First-principles data

1. MnCrNi<sub>2</sub>As<sub>2</sub> (space group Pmm2, no. 25), 1 + 1 superlattice: PBE net spin moment 0.76 Bohr magnetons per atom